Computed values

## GaAlSbAs in I212121, orthorhombic
GGA-PBE results
volume: 26.7 Å³/atom

## Cd2AsCl in P3m1, trigonal
MACE-MPA-0 (machine-learned potential) results
volume: 31.9 Å³/atom

## In6P3SbAs2 in P31m
GGA-PBEsol results
volume: 27.7 Å³/atom

## SnSi5Ge6 in Pm, monoclinic
GGA-PBEsol results
volume: 22.3 Å³/atom

## HfZr3O8 in P1, triclinic
GGA-PBEsol results
volume: 11.1 Å³/atom

## HfZr3Se7S in C2
r2SCAN meta-GGA results
volume: 26.4 Å³/atom

## Ba2TiSnO6 in Fm-3m, cubic
GGA-PBEsol results
volume: 13.3 Å³/atom

## TaW2Mo2 in Fmm2, orthorhombic
GGA-PBE results
volume: 16.4 Å³/atom

## Zr2Sn3Se10 in C2/m, monoclinic
PBE+D3(BJ) results
volume: 25.2 Å³/atom

## B2NP in P3m1
PET-MAD-S 1.6 (machine-learned potential) results
volume: 8.8 Å³/atom

## Ge3CSi12 in R3, rhombohedral
GGA-PBE results
volume: 17.7 Å³/atom

## TiSi3O8 in C222
PW91 results
volume: 9.6 Å³/atom